Task: estimate the HSE06 result for a (010) slab of Mg$_{2}$SiZn (thickness ≈ 8 Å, indices referred to the ordered cell, Al substituted for the outermost Mg).
Answer: work function Φ 4.09 eV

Task: estimate the HSE06 result for the (110) surface of Pt3Au in P4/mmm (7.9 Å film) (remark: doubtful: it includes the strain energy of another functional's geometry).
Answer: surface formation energy 1.65 J/m2

Task: estimate the HSE06+D3(BJ) result for a Cl atom occupying a S lattice site (site 3 of 4) in monoclinic NbS$_{2}$Se$_{2}$W in Cm (substitution level 1/8) (remark: doubtful: the average over energy may be far from the value at the Fermi level itself, and can even change the other way).
Answer: average DOS within approximately ±0.4 eV of the Fermi level 0.256 states/eV per atom

Task: estimate the r²SCAN result for monoclinic Ag$_{2}$Ca$_{2}$LaTe$_{6}$Y in C2/m.
Answer: orientationally averaged effective hole mass (harmonic average) 0.505 m_e, polycrystalline shear modulus in the Voigt-Reuss-Hill approximation 18.43 GPa, aggregate Young's modulus Y (VRH) 47.57 GPa, excess enthalpy over a mechanical mixture of Cmcm CaLaAgTe$_{3}$ and Cmcm CaYAgTe$_{3}$ -2.099 meV per atom, polycrystalline Poisson's ratio ν (Hill average) 0.291 and polycrystalline longitudinal sound velocity 3.297 km/s

Q: What does AM05 give for a Hg atom occupying an Al lattice site (site 1 of 2) in monoclinic Al$_{2}$In$_{5}$Sb$_{7}$ in Cm (substitution level 1/6) (remark: doubtful: it includes the strain energy of another functional's geometry)?
A: The substitution energy E$_{sub}$ is 0.46 eV.

Q: What does WC give for trigonal O$_{8}$SiSrV$_{2}$ (10$\bar{1}$0) in P$\bar{3}$ (4.6 Å slab)?
A: The E$_{vac}$ − E$_{VBM}$ is 7.29 eV.

Q: What does MACE-MPA-0 (machine-learned potential) give for Pd substituting for Te (6-fold site) in Te4O9 in R-3 (1 in 8) (remark: doubtful: it includes the strain energy of another functional's geometry)?
A: The substitution energy E$_{sub}$ is 4.38 eV.

Task: estimate the r²SCAN result for tetragonal MnPdSi$_{2}$Y (100) in I$\bar{4}$m2 (6.0 Å slab).
Answer: surface formation energy 1.37 J/m2

Task: estimate the Stillinger-Weber (force field) result for Cd3Zn2Se2Te3 in R3m.
Answer: bulk modulus B 51 GPa

Q: What does r²SCAN give for a Zr atom occupying a Ca lattice site (next to 4 Ag and 4 Zn) in tetragonal Ag$_{2}$Ca$_{3}$Zn in P4/mmm (substitution level 1/12)?
A: The average DOS within approximately ±0.4 eV of the Fermi level is 0.611 states/eV per atom.

Task: estimate the r²SCAN result for the (11-20) surface of rhombohedral BaBiO3 in R-3 (12.4 Å film).
Answer: electron affinity χ 4.17 eV

Q: What does r²SCAN give for hexagonal C$_{2}$SbSnZr$_{4}$ (11$\bar{2}$0) in P$\bar{6}$m2 (5.1 Å slab) (remark: doubtful)?
A: The average DOS within approximately ±0.2 eV of the Fermi level is 0.520 states/eV per atom.

Task: estimate the PBEsol result for triclinic AuGaTe$_{3}$ (010) in P$\bar{1}$ (19.2 Å slab).
Answer: E$_{vac}$ − E$_{VBM}$ 4.65 eV

Q: What does PBEsol give for orthorhombic CuLaO$_{3}$ (010) in Pbcm (12.6 Å slab)?
A: The E$_{vac}$ − E$_{VBM}$ is 4.73 eV.

Q: What does PBEsol give for CsNa2Bi in Pmmn?
A: The E$_{form}$ is -0.39 eV atom⁻¹.

Task: estimate the r²SCAN result for a neutral Te vacancy (next to 3 Cd and 3 Pb) in Pb4CdSTe4 in C2/m (30-atom cell).
Answer: average outward displacement of the defect's nearest neighbors -0.111 angstrom and max. displacement of host atoms 0.465 angstrom